First-principles data

Formula  Functional  Energy relative to the R3m (form 1) phase [meV/atom]
4H-zinc(II) sulfide  r2SCAN meta-GGA  -0.15